Simulation summary

ScAlN₂(112̄0) slab (No. 156), thickness t = 5.0 Å by GGA-PBEsol -> electron affinity 2.59 eV
SnSi₂O₆ (No. 5), vanadium substituting for Sn, substitution level 1/4 by GGA-PBEsol -> computed largest E_g near the Fermi energy 3.262 eV, computed gap between the highest occupied and lowest unoccupied levels 0.082 eV
NbWTe₄, 2D sheet, +3% in-plane biaxial strain by GGA-PBE -> workfunction 4.96 eV
AuInO₂ (No. 166), neutral native Au interstitial (Auᵢ), 28-atom cell, chemical potentials of the pure elements by GGA-PBEsol -> E_form 2.40 eV
MgY (P-6m2) by GGA-PBEsol -> average DOS within approximately ±0.4 eV of the Fermi level 1.067 states/eV per atom
Mg₁₄HfSn (No. 38), neutral O at an interstitial site (Oᵢ), 32-atom cell, chemical potentials of the pure elements by LDA (remark: doubtful: it includes the strain energy of another functional's geometry) -> E_form -5.13 eV
HfZrGeSiO₈ (No. 6) by GW (G0W0 from PBE) -> computed bandgap 4.37 eV
Hf2TiS6 (C2/m), sheet, 2 layers by HSE -> ionization potential 6.70 eV
nickel cobalt sulfide (NiCo₂S₄) (No. 227) by GGA-PBEsol -> average volume per atom 13.9 Å^3/atom
Zn₂SiGeP₄ (No. 82) by r²SCAN -> computed bandgap 1.31 eV
C40 molybdenum disilicide, Nb substituting for Mo (Nb_Mo), substitution level 1/9 by PET-MAD-S 1.6 (machine-learned potential) -> ΔE_sub -0.11 eV
hexagonal sodium antimonide(0001) slab (No. 194), thickness t = 14.3 Å by r²SCAN -> average distance from each atom to its closest neighbor 3.094 Å, film thickness (nucleus to nucleus) 12.41 Å, shortest interatomic contact 3.071 Å
LaBiOSe₂(101) slab (No. 129), thickness t = 7.9 Å by HSE06@PBE -> computed bandgap 0.83 eV
Zr₃TiO₈ (No. 121), neutral antisite Ti on the Zr sublattice (Ti_Zr) (4-fold site), 24-atom cell, chemical potentials of the pure elements by SevenNet-0 (machine-learned potential) -> E_form 1.00 eV
In₃GaSe₃S (No. 6) by PBEsol+D3(BJ) -> computed bandgap 0.30 eV
Ga₂AlAs₃ (No. 1) by GGA-PBEsol -> lattice parameter a 4.016 Å, b-axis lattice constant 6.602 Å, length of lattice vector c 10.60 Å